Task: estimate the hybrid DFT (HSE06) result for the (31-1) surface of C6H8MnO4 [C2/c] (ending in H (out of HCO) over O (out of H2O), H, H (out of HC), C (out of HC), 2 H (out of H2O), C, H, CO (out of HCO) and MnHC2, from the bulk band edges).
Answer: ionization potential 6.65 eV

Task: estimate the r2SCAN+rVV10 result for Mn at infinite dilution in sulphotsumoite (Bi₃Te₂S) (remark: it replaces Bi; with a chemical potential of 0.0 eV for the replaced atom).
Answer: heat of solution from its element -0.84 eV

Q: What does r2SCAN with HSE06 band edges give for Si vacancy in Li5La5Si4N12 [P-4b2] (in the growth that favours it most)?
A: The formation energy with Fermi level at valence band top (charge +2) is 1.58 eV, the formation energy with Fermi level at valence band top (charge +1) is 3.24 eV, the formation energy with Fermi level at valence band top (charge -1) is 7.43 eV, the formation energy with Fermi level at valence band top (charge -2) is 9.61 eV, the formation energy with Fermi level at valence band top (charge -3) is 11.83 eV and the formation energy with Fermi level at valence band top (charge -4) is 14.01 eV.

Task: estimate the DFT (r2SCAN) result for the (101) surface of Hf2Pt2InSb [I-42d] (ending in Pt over HfSb, from the bulk band edges).
Answer: ionization potential 4.50 eV

Q: What does hybrid DFT (HSE06) give for a (112̄0) slab of TlMnAs₃S₆ [P31c, trigonal] (S-terminated, with As (out of AsS) and S beneath, from the bulk band edges)?
A: The ionization potential is 6.70 eV.

Q: What does r2SCAN with HSE06 band edges give for a substitutional manganese impurity at the magnesium site in double perovskite Sr₂MgMoO₆ [I4/m, tetragonal] (in the growth regime where the defect forms most readily)?
A: The formation energy with Fermi level at valence band top (charge +5) is -8.18 eV, the formation energy with Fermi level at valence band top (charge +4) is -7.60 eV, the formation energy with Fermi level at valence band top (charge +3) is -6.79 eV, the formation energy with Fermi level at valence band top (charge +2) is -5.93 eV, the formation energy with Fermi level at valence band top (charge +1) is -3.02 eV and the formation energy with Fermi level at valence band top (charge 0) is -0.03 eV.

Task: estimate the r2SCAN+U result for a neutral Ba vacancy in BaMnF4 [Cmc21] (Ba-rich).
Answer: change of net moment 0.0 μB

Q: What does hybrid DFT (HSE06) give for a substitutional indium impurity at the cadmium site in Cd₈Te₇Se [F4̄3m, cubic] (16e site (0.13, 0.13, 0.13))?
A: The transition level above valence band (+1/0) is 1.39 eV and the transition level below conduction band (+1/0) is 0.01 eV.